Computed values

Calculations on AlMn2 [I4/mmm] with r²SCAN yield a magnetic moment of 0.0 Bohr magnetons per atom.

Calculations on CuO3Si [Pmma] with r2SCAN+U yield a magnetic moment of 0.0 Bohr magnetons per atom.

With r2SCAN+rVV10, we obtain for Ag2CdSiO4 [I-4] a magnetic moment of 0.0 Bohr magnetons per atom.

With GGA-PBEsol, we obtain for Fe3Al2Ge4 [Cmcm] a magnetic moment of 0.0 Bohr magnetons per atom.

With r2SCAN+rVV10, we obtain for CsPt2S3 [R-3m] a magnetic moment of 0.0 Bohr magnetons per atom.

Calculations on RbMgBO3 [P213] with r²SCAN yield a magnetic moment of 0.0 Bohr magnetons per atom.

Calculations on CaMn2O6Sn [R3] with r2SCAN+U (remark: the magnetic order is undecided) yield a magnetic moment of 0.0 Bohr magnetons per atom.

Calculations on Hf2N4Zr [Pnma] with HSE06 yield a magnetic moment of 0.0 Bohr magnetons per atom.